First-principles data

An N atom (bonded to H and 2 C, and to Hf of the surface; donating an H bond to O) of intact adsorbed HNMe2 on hydroxylated (1̄11) surface of monoclinic HfO₂ with 2.3 terminal and 2.3 bridging OH groups per nm² (θ = 0.76 nm⁻²) was studied in r2SCAN+rVV10, where its bond length N-H equals 1.03 Å, its bond length N-C equals 1.47 Å, its bond length N-Hf (to the surface) equals 2.43 Å, its hydrogen-bond length from H to its acceptor (donated to O) equals 1.88 Å and its height above the adsorbate-free surface's top heavy atom equals 0.6 Å.
the process e⁻ + In(OSiH₃) → In⁻ + SiH₃O (DEA, gas phase) was studied in CCSD(T)//ωB97X-D3(BJ) (remark: not checked against measurements; an atom's spin-orbit lowering may be too small), where its thermochemical threshold energy at 0 K equals 4.21 eV.
An In atom (bonded to 5 O and 1 H; to 6 O without the defect; 2.01 Å from the defect) at an O vacancy holding one H (charge -1; as H on metal; the missing O was bonded to 2 In and 1 Zn; nearest metals In at 1.6 Å, In at 2.1 Å, In at 2.2 Å, Zn at 2.6 Å and Zn at 3.1 Å) in a-In–Ga–Zn–O with cation ratio In:Ga:Zn = 3:1:1 was studied in LAK on r2SCAN geometries (remark: such values missed their lab check, which had only other elements; a learned potential made the glass; it may ionize in a larger cell; metals trap two of the electrons, and in HSE06 such forms are almost never as stable as charge +1), where its quadrupole coupling C_Q of ¹¹⁵In equals -170 MHz.
Mo (single atom) / free-standing pristine 1L 1T-TiS₂ was studied in HSE06+rVV10 on r2SCAN+rVV10 geometries (remark: the same calculation in r2SCAN+rVV10 missed its lab check), where its binding energy (at its deepest site, against the free atom, positive if bound) equals 4.38 eV and its energy relative to the free atom (at the transition state for passing through) equals -2.54 eV.
monoclinic (P21/c) Hf0.5Zr0.5O2 with Ba on 3.12% of the cation sites and compensating vacancies on 1.56% of the O sites (clamped to the polar phase's (111) plane at 0% biaxial strain, in its own lowest orientation, one quasi-random Zr16Hf15BaO63 cell) was studied in DFT-r2SCAN (remark: not checked against measurements; linear only in small fields), where its mean static permittivity (at fixed strain) equals 25.7, its static permittivity normal to the film (at fixed strain, with its long axis at about 55° to the film's normal, its twofold axis at about 55° to the film's normal and the normal within its acute angle) equals 24.3, its lowest principal static permittivity (at fixed strain) equals 17.4, its middle principal static permittivity (at fixed strain) equals 24.9 and its highest principal static permittivity (at fixed strain) equals 34.8.
Within ωB97M-V//ωB97X-D3(BJ), gaseous W(C2H4)(CO)4 (name: tetracarbonyl(ethylene)tungsten) is found to have a C 2p share of the extra electron's orbital in the relaxed anion of 50 %, a W 5d share of the extra electron's orbital in the relaxed anion of 23 %, a O 2p share of the extra electron's orbital in the relaxed anion of 16 %, a share of the extra electron's orbital in the relaxed anion that lies outside the free atoms' occupied shells of 5 % and a root-mean-square radius of the extra electron's orbital in the relaxed anion of 2.2 Å.
Within vdW-DF2, SiH₃(NiPr₂)(ads) on clean W(110) (undissociated, 0.88 molecules/nm²) (remark: partly dissociated, with a bond stretched by over 18%; at best metastable, as a reacted form is lower in r2SCAN+rVV10) is found to have a shortest bond from adsorbate Si to surface W of 2.57 Å.
the reactant complex (RC) for the abstraction TiI₄(g) + SiCl₃(g) → TiI₃(g) + SiCl₃I(g) (total electron spin 1/2) was studied in PBE0-D3(BJ)//ωB97X-D3(BJ) (remark: not checked against measurements), where its enthalpy at 298 K relative to the separated reactants equals -42.5 kJ/mol.
The initial uptake of bis(ethylcyclopentadienyl)ruthenium after the inhibitor 3-hexyne (100 Pa; a layer with a one-molecule gap in each cell wherever it stays) on bare Cu(111) versus methylated amorphous SiO2 (a model of SiOCH), with 2.8 Si-CH3 and 1.4 OH per nm² (precursor at 10 Pa) was studied in transition-state theory on rev-vdW-DF2//r2SCAN+rVV10 (no better than guessing on published processes) (remark: this method missed its lab check on sticking probabilities; first steps on ideal surfaces, not a film's selectivity; one patch of a glass that a learned potential made; the limits are for a further step that takes 1 s or no time; the slab may have a lower form; this approach missed its lab check on selectivity; uptake on Cu(111) is rough; uptake on SiOCH may be too high), where its lower limit of log10 of the uptake rate on Cu(111) over that on SiOCH (150 °C) equals 12.1, its lower limit of log10 of the uptake rate on Cu(111) over that on SiOCH (350 °C) equals 8.9, its upper limit of log10 of the uptake rate on Cu(111) over that on SiOCH (150 °C) equals 17.2 and its upper limit of log10 of the uptake rate on Cu(111) over that on SiOCH (350 °C) equals 10.4.
Within HSE06 on r2SCAN geometries, an O atom (bonded to 2 Ga; 3.35 Å from the defect) at interstitial H (charge -1; as H on metal; nearest metals Ga at 1.6 Å, In at 2.4 Å, Zn at 2.9 Å, Ga at 2.9 Å and Ga at 3.0 Å) in amorphous In-Ga-Zn oxide (In:Ga:Zn = 1:3:6) (remark: such values missed their lab check; a learned potential made the glass; usually not the lowest form at this charge; the sign means little, as η is near 1) is found to have a quadrupole coupling C_Q of ¹⁷O of 5.23 MHz.
Within rev-vdW-DF2, the dissociation of adsorbed CH₂C(O)CHC(CH)O into adsorbed CH₂C(O)CHC(C)O and H on Mo(321) (remark: this method missed its lab check) is found to have an activation barrier from the adsorbed reactant of 0.30 eV.
Within RPBE ΔSCF on r2SCAN+rVV10 geometries, an O atom (bonded to H and C, and to Al of the surface; donating an H bond to O) of intact adsorbed acetylacetone (enol) on bare RuAl(110) surface (θ = 1.00 nm⁻²) (remark: its lab check passed, but had no case like this) is found to have a core-level O 1s binding energy (from the Fermi level, calibrated to one measured line) of 532.52 eV.